First-principles data

| formula | space group | case | observed | theory | result |
|---|---|---|---|---|---|
| Ni2ZnSi2 | C2/m | - | - | r2SCAN meta-GGA | θD from elastic constants 435.8 K |
| ClF (chlorine monofluoride) | P2_1/c | - | - | vdW-DF | calculated Eg^dir 1.728 eV |
| AlZnV4C2 | P-6m2 | +2% uniaxial strain along [1-100] | - | DFT (PBEsol) | average volume per atom 11.8 Å³/atom |
| InTi3N | Pm-3m | -2.4% uniaxial strain along [001] | - | DFT-LDA | average volume per atom 14.0 Å³/atom |
| B8 barium oxide | - | - | BaO (phase not stated): electron mass = 0.59 m_e (600 K, Hall mobility) | GLLB-SC | electron band mass 0.56 m_e |
| Pt7MnSi2 | I4/mmm | - | - | r2SCAN meta-GGA | N(E) within ~0.2 eV of EF 0.406 states/eV per atom; spin polarisation of the electronic states near the Fermi level -4.84 %; highest spin magnetic moment among all atomic sites 4.089 Bohr magnetons |
| ordered Ta0.5Nb0.5C | P-6m2 | at 5 GPa | - | r2SCAN meta-GGA | lattice parameter a 3.088 Å; lattice parameter c 5.329 Å; density 11.24 g/cm³; avg. NN distance rNN 2.224 Å; min. Nb–1NN distance 2.229 Å; maximum first-shell Nb–neighbour separation r_max 2.229 Å |
| Cs2PbHgCl6 | Fm-3m | - | - | MS2 | electron band mass 0.29 m_e |